DFT results

optB88-vdW gives trigonal ZrSnPtS6 (P3m1) an enthalpy of formation of -1.0 eV/atom.